Simulation summary

We ran SCAN+rVV10 on cubic perovskite BaNbO$_{3}$ (#221) (+0.5% biaxial strain in the (111) plane) and found that its computed bandgap is 0.00 eV.
We ran DD-RSH-CAM on monoclinic cesium hexabromotantalate(V) (#12) (on the lattice of CsTaCl6) and found that its computed bandgap is 3.78 eV.
When tetragonal Ti$_{2}$RuNi$_{2}$Si$_{5}$ (#123) is calculated with DFT-HSE06, the computed bandgap is 0.00 eV.
When tetragonal Ca$_{4}$SbS$_{2}$Cl (#139) is calculated with TPSSh, the computed bandgap is 1.85 eV.
When rhombohedral V$_{2}$WFe$_{2}$ (#166) is calculated with LAK (remark: doubtful), the computed bandgap is 0.00 eV.
We ran mBEEF on orthorhombic ordered In$_{0.5}$Al$_{0.5}$P$_{0.25}$As$_{0.75}$ (#35) (-1.5% biaxial strain in the (001) plane) and found that its computed bandgap is 1.44 eV.
When orthorhombic Hf$_{2}$BiSb$_{3}$ (#42) is calculated with HSEsol, the computed bandgap is 0.00 eV.
When hexagonal NbNi$_{3}$Ge$_{2}$ (#194) is calculated with SOGGA, the computed bandgap is 0.00 eV.
We ran N12-SX on W4Nb5 (P-3m1) and found that its computed bandgap is 0.00 eV.
When monoclinic YIn$_{2}$BiTe$_{4}$ (#10) is calculated with rev-vdW-DF2, the computed bandgap is 0.00 eV.
When Li2BaGeSTeSe2 (Cm) (on the lattice of Li2BaSiSTeSe2) is calculated with HSEsol, the computed bandgap is 1.87 eV.
When Cu2ZnO4 (I41/a) is calculated with DFT-HSE06, the computed bandgap is 1.93 eV.